{"compound": "α-cristobalite SiO2(101) slab with single (Q3) silanols at a coverage of 4.9 nm⁻²", "system": "O atom (in C3H8O3V; bonded to C and V) of the adsorbed product of the step O-VO(OiPr)2* + H2O → O-VO(OH)(OiPr)* + iPrOH (earlier: VO(OiPr)3 binds at O-H and loses OiPr as iPrOH), areal coverage of 0.61 per square nanometer", "method": "r2SCAN+rVV10", "remark": "the product may have lower forms", "bond length O-C [Å]": 1.45, "bond length O-V [Å]": 1.73, "height above the adsorbate-free surface's top heavy atom [Å]": 2.3}
{"compound": "clean Ta(110)", "system": "O atom (bonded to C, and to 3 Ta of the surface) of intact adsorbed acetylacetone (enol), areal coverage of 0.81 per square nanometer", "method": "r2SCAN+rVV10", "bond length O-C [Å]": 1.47, "shortest bond length O-Ta (to the surface) [Å]": 2.12, "longest bond length O-Ta (to the surface) [Å]": 2.26, "height above the adsorbate-free surface's top heavy atom [Å]": 1.4}